{"formula": "gaseous Nb((CH3)3CN)(CH3NCH2)(N(CH3)2)2", "xc": "ωB97X-D3(BJ)", "dipole moment [D]": 0.66}
{"formula": "free pair of neutral chlorine and antimony atoms", "case": "μ < 0 if Sb is δ−, lowest-energy electronic solution found", "xc": "scalar-relativistic r2SCAN", "dipole moment (1.2 Å apart) [D]": -2.46, "dipole moment (1.3 Å apart) [D]": -2.63, "dipole moment (1.4 Å apart) [D]": -2.57, "dipole moment (1.5 Å apart) [D]": -2.34, "dipole moment (1.6 Å apart) [D]": -1.98, "dipole moment (1.8 Å apart) [D]": -1.06}
{"formula": "free pair of neutral titanium and zinc atoms", "case": "μ < 0 if Zn is δ−, lowest-energy electronic solution found", "xc": "scalar-relativistic r2SCAN", "dipole moment (0.5 Å apart) [D]": -3.41, "dipole moment (0.6 Å apart) [D]": -3.02, "dipole moment (0.7 Å apart) [D]": -3.85, "dipole moment (0.8 Å apart) [D]": -4.53, "dipole moment (0.9 Å apart) [D]": -5.09, "dipole moment (1 Å apart) [D]": -5.40}
{"formula": "gaseous AlMeBr", "case": "name: bromo(methyl)aluminium", "xc": "ωB97M-V without VV10//ωB97X-D3(BJ)", "dipole moment [D]": 2.11}
{"formula": "free pair of neutral manganese and selenium atoms", "case": "μ < 0 if Se is δ−, lowest-energy electronic solution found", "xc": "scalar-relativistic r2SCAN", "dipole moment (1.2 Å apart) [D]": -0.18, "dipole moment (1.3 Å apart) [D]": -0.89, "dipole moment (1.4 Å apart) [D]": -1.56, "dipole moment (1.5 Å apart) [D]": -2.13, "dipole moment (1.6 Å apart) [D]": -2.66, "dipole moment (1.8 Å apart) [D]": -3.69}
{"formula": "free pair of neutral titanium and germanium atoms", "case": "μ < 0 if Ge is δ−, lowest-energy electronic solution found", "xc": "scalar-relativistic r2SCAN", "dipole moment (2 Å apart) [D]": -3.14, "dipole moment (2.2 Å apart) [D]": -3.09}
{"formula": "gaseous GeHBr", "case": "name: bromogermylene", "xc": "ωB97M-V without VV10//ωB97X-D3(BJ)", "dipole moment [D]": 1.92}
{"formula": "free pair of neutral sulfur and argon atoms", "case": "μ < 0 if Ar is δ−, lowest-energy electronic solution found", "xc": "scalar-relativistic r2SCAN", "dipole moment (1 Å apart) [D]": 1.91, "dipole moment (1.1 Å apart) [D]": 2.14, "dipole moment (1.2 Å apart) [D]": 2.38, "dipole moment (1.3 Å apart) [D]": 2.62, "dipole moment (1.4 Å apart) [D]": 2.84, "dipole moment (1.5 Å apart) [D]": 3.01}
{"formula": "free pair of neutral lithium and gallium atoms", "case": "μ < 0 if Ga is δ−, lowest-energy electronic solution found", "xc": "scalar-relativistic r2SCAN", "dipole moment (1.3 Å apart) [D]": -2.12, "dipole moment (1.4 Å apart) [D]": -2.15, "dipole moment (1.5 Å apart) [D]": -2.23, "dipole moment (1.6 Å apart) [D]": -2.37, "dipole moment (1.8 Å apart) [D]": -2.76, "dipole moment (2 Å apart) [D]": -3.63}
{"formula": "gaseous BH2(NH2)", "case": "name: aminoborane", "xc": "ωB97M-V without VV10//ωB97X-D3(BJ)", "dipole moment [D]": 1.90}
{"formula": "gaseous IrH(acac)(NH2)(CO)", "case": "acac: acetylacetonate", "xc": "ωB97X-D3(BJ)", "remark": "a species has a lower, rearranged form", "dipole moment [D]": 2.98}
{"formula": "gaseous Mo(NtBu)2(Me-amd)2", "case": "Me-amd: N,N'-dimethylacetamidinato", "xc": "PBE0-D3(BJ)", "dipole moment [D]": 1.95, "HOMO energy [eV]": -5.40, "calculated HOMO-LUMO gap [eV]": 5.00, "zero-point energy [kJ/mol]": 1352.9, "standard entropy at 298 K [J/(mol K)]": 832, "harmonic wavenumber of the strongest infrared band [cm-1]": 1272}
{"formula": "free pair of neutral beryllium and titanium atoms", "case": "μ < 0 if Ti is δ−, lowest-energy electronic solution found", "xc": "scalar-relativistic r2SCAN", "dipole moment (1.3 Å apart) [D]": 3.79, "dipole moment (1.4 Å apart) [D]": 3.51, "dipole moment (1.5 Å apart) [D]": 4.17, "dipole moment (1.6 Å apart) [D]": 4.32, "dipole moment (1.8 Å apart) [D]": 3.98, "dipole moment (2 Å apart) [D]": 2.54}
{"formula": "gaseous ScI2(OH)", "case": "name: hydroxodiiodoscandium", "xc": "ωB97M-V without VV10//ωB97X-D3(BJ)", "dipole moment [D]": 3.09}
{"formula": "gaseous BF2(OH)", "xc": "PBE0-D3(BJ)", "dipole moment [D]": 1.95, "HOMO energy [eV]": -10.78, "calculated HOMO-LUMO gap [eV]": 10.30, "zero-point energy [kJ/mol]": 65.3, "standard entropy at 298 K [J/(mol K)]": 272, "harmonic wavenumber of the strongest infrared band [cm-1]": 1445}
{"formula": "gaseous Ru(PhEt)(cod)", "case": "name: (1,5-cyclooctadiene)(ethylbenzene)ruthenium", "xc": "ωB97M-V without VV10//ωB97X-D3(BJ)", "dipole moment [D]": 2.59}